Task: estimate the r²SCAN result for In substituting for Si in plane 3 (site 4, 4 Si neighbors) at the a-Ti0.33Si0.67/Si interface, sample 2.
Answer: volume added by the dopant 2.22 Å³, energy left once the dopant is taken out 0.00038 eV and volume change left once the dopant is taken out, in size 0.039 Å³

Task: estimate the r²SCAN result for Al for Ge in plane 5 (site 3, with 1 Ge and 3 Si as neighbours) at a contact of amorphous Ti0.50(Si,Ge)0.50 on Si0.5Ge0.5, sample 13.
Answer: volume added by the dopant -2.56 Å³, energy left once the dopant is taken out 7e-05 eV and volume change left once the dopant is taken out, in size 0.16 Å³

Task: estimate the r²SCAN result for Ga substituting for Si in plane 4 (site 1, 4 Si neighbors) at the a-Ti0.50Si0.50/Si interface, sample 14.
Answer: volume added by the dopant -0.533 Å³, energy left once the dopant is taken out -2e-05 eV and volume change left once the dopant is taken out, in size 0.044 Å³

Task: estimate the r²SCAN result for B_Si at the a-Ti0.50Si0.50/Si contact (sample 10, plane 1, site 1, neighbours: 1 Ti, 4 Si).
Answer: volume added by the dopant -9.45 Å³, energy left once the dopant is taken out 0.00061 eV and volume change left once the dopant is taken out, in size 0.15 Å³

Q: What does r²SCAN give for the a-Ti0.50(Si,Ge)0.50/Si0.5Ge0.5 interface (wide sample 8) with B in a cavity of the amorphous film (site 1, no adjacent atoms)?
A: The volume added by the dopant is 6.76 Å³, the energy left once the dopant is taken out is 0.00098 eV and the volume change left once the dopant is taken out, in size is 0.090 Å³.

Q: What does r²SCAN give for an amorphous Ti0.33(Si,Ge)0.67 contact to Si0.5Ge0.5 (sample 1) with one Ge atom in the film (site 7, coordinated to 4 Ti and 2 Ge) replaced by P?
A: The volume added by the dopant is 3.46 Å³, the energy left once the dopant is taken out is -0.00045 eV and the volume change left once the dopant is taken out, in size is 0.042 Å³.

Task: estimate the r²SCAN result for As substituting for Si in plane 2 (site 4, 4 Si neighbors) at the a-Pt0.50Si0.50/Si interface, sample 2.
Answer: volume added by the dopant 3.62 Å³, energy left once the dopant is taken out 0.00065 eV and volume change left once the dopant is taken out, in size 0.27 Å³

Q: What does r²SCAN give for Sb in a void of the film (site 3, with 2 Ti and 8 Si as neighbours) at a contact of amorphous Ti0.50Si0.50 on Si, sample 6?
A: The volume added by the dopant is 32.9 Å³, the energy left once the dopant is taken out is 0.00094 eV and the volume change left once the dopant is taken out, in size is 0.29 Å³.

Task: estimate the r²SCAN result for a-Ti0.50(Si,Ge)0.50/Si0.5Ge0.5 interface model 4 with Sb_Ge in plane 4 (site 3, first shell of 1 Ge and 3 Si).
Answer: volume added by the dopant 9.27 Å³, energy left once the dopant is taken out 0.00013 eV and volume change left once the dopant is taken out, in size 0.97 Å³

Q: What does r²SCAN give for P_Si at the a-Ti0.50Si0.50/Si contact (sample 7, plane 2, site 1, neighbours: 1 Ti, 4 Si)?
A: The volume added by the dopant is -2.27 Å³, the energy left once the dopant is taken out is 0.00032 eV and the volume change left once the dopant is taken out, in size is 0.11 Å³.

Task: estimate the r²SCAN result for Se substituting for Si in plane 1 (site 1, 4 Si neighbors) at the a-Ti0.50Si0.50/Si interface, sample 20.
Answer: volume added by the dopant 1.81 Å³, energy left once the dopant is taken out 0.00035 eV and volume change left once the dopant is taken out, in size 0.10 Å³

Q: What does r²SCAN give for In for Ge in plane 5 (site 3, with 2 Ge and 2 Si as neighbours) at a contact of amorphous Ti0.50(Si,Ge)0.50 on Si0.5Ge0.5, sample 10?
A: The volume added by the dopant is 3.69 Å³, the energy left once the dopant is taken out is 0.00046 eV and the volume change left once the dopant is taken out, in size is 0.45 Å³.